Calculated properties

We ran SevenNet-l3i5 (machine-learned potential) on Mn2V2Cr3Ru [Pmmm] and found that its bulk modulus is 201 GPa.